{"formula": "tetragonal Co3Cu2H3", "sg": "I4/mmm", "xc": "r²SCAN", "net magnetic moment μ [Bohr magnetons per atom]": 0.00}
{"formula": "triclinic AgGeBr3", "sg": "P1", "xc": "r²SCAN+rVV10", "net magnetic moment μ [Bohr magnetons per atom]": 0.00}
{"formula": "CaPd5C3", "sg": "P3", "xc": "r²SCAN", "net magnetic moment μ [Bohr magnetons per atom]": 0.00}
{"formula": "YCrSbO6", "sg": "P-31c", "xc": "r²SCAN+U", "net magnetic moment μ [Bohr magnetons per atom]": 0.22}
{"formula": "hexagonal Zr2B2N", "sg": "P-6m2", "xc": "r²SCAN", "net magnetic moment μ [Bohr magnetons per atom]": 0.00}
{"formula": "orthorhombic NiFeGaO4", "sg": "Imma", "xc": "r²SCAN+U", "net magnetic moment μ [Bohr magnetons per atom]": 0.43}
{"formula": "Au2RuTe3", "sg": "P-31m", "xc": "r²SCAN+rVV10", "net magnetic moment μ [Bohr magnetons per atom]": 0.00}
{"formula": "monoclinic Fe2HfSe4", "sg": "P2/m", "xc": "r²SCAN+rVV10", "net magnetic moment μ [Bohr magnetons per atom]": 0.00}
{"formula": "trigonal CoAu2Te5", "sg": "P-3m1", "xc": "r²SCAN+rVV10", "net magnetic moment μ [Bohr magnetons per atom]": 0.00}
{"formula": "orthorhombic AgMg3Fe2O4(BO3)2", "sg": "Pbam", "xc": "r²SCAN+U", "net magnetic moment μ [Bohr magnetons per atom]": 0.00}
{"formula": "tetragonal CuAl2O4", "sg": "I-4", "xc": "r²SCAN+U", "remark": "the magnetic order is undecided", "net magnetic moment μ [Bohr magnetons per atom]": 0.14}
{"formula": "hexagonal Zr3Os3AlSi2", "sg": "P-62m", "xc": "r²SCAN", "net magnetic moment μ [Bohr magnetons per atom]": 0.00}
{"formula": "triclinic MgSiO3", "sg": "P-1", "xc": "r²SCAN", "net magnetic moment μ [Bohr magnetons per atom]": 0.00}
{"formula": "tetragonal BaMgPF", "sg": "P4/nmm", "xc": "r²SCAN", "net magnetic moment μ [Bohr magnetons per atom]": 0.00}
{"formula": "covellite CuS", "sg": "P63/mmc", "xc": "r²SCAN", "net magnetic moment μ [Bohr magnetons per atom]": 0.00}
{"formula": "trigonal SnMoSe5", "sg": "P3m1", "xc": "r²SCAN+rVV10", "net magnetic moment μ [Bohr magnetons per atom]": 0.00}
{"formula": "Ba2SrGe2", "sg": "C2/c", "xc": "r²SCAN", "net magnetic moment μ [Bohr magnetons per atom]": 0.00}
{"formula": "cubic TaCo2Zn", "sg": "Fm-3m", "xc": "r²SCAN", "net magnetic moment μ [Bohr magnetons per atom]": 0.00}
{"formula": "rhombohedral PbNiO3", "sg": "R-3", "xc": "r²SCAN+U", "net magnetic moment μ [Bohr magnetons per atom]": 0.00}
{"formula": "cubic Ti3CrMn2C", "sg": "Fd-3m", "xc": "r²SCAN", "net magnetic moment μ [Bohr magnetons per atom]": 0.34}
{"formula": "monoclinic BiCo2GaO5", "sg": "P21/c", "xc": "HSE06+D3", "net magnetic moment μ [Bohr magnetons per atom]": 0.00}
{"formula": "monoclinic ScMnInBi3", "sg": "C2/m", "xc": "r²SCAN+rVV10", "net magnetic moment μ [Bohr magnetons per atom]": 0.00}
{"formula": "monoclinic Y2NiSiO6", "sg": "P21/c", "xc": "HSE", "remark": "the magnetic order is undecided", "net magnetic moment μ [Bohr magnetons per atom]": 0.00}
{"formula": "tetragonal CrNi2Ga2", "sg": "P4/nmm", "xc": "r²SCAN", "net magnetic moment μ [Bohr magnetons per atom]": 0.09}